defect chalcopyrite mercury gallium telluride [I-4, tetragonal]
functional: GW (G0W0@PBE)
calculated minimum direct energy gap: 1.388 eV